DFT results

ordered Mg0.75Cd0.25S in P-43m
functional: the RPA on the rivals' mixture (on r2SCAN's orbitals)
RPA energy relative to competing phases: 38 meV/atom